HfSTe, ultrathin sheet, biaxial strain ε∥ = +0.5% by PET-MAD-S 1.6 (machine-learned potential) => lowest q = 0 optical phonon frequency ν_opt (minus sign if imaginary) 95.69 cm^-1
TiMoS4 (space group P-6m2, hexagonal) by vdW-DF2 (remark: doubtful) => mean density of states in a window of roughly ±0.2 eV centred on EF 0.194 states/eV per atom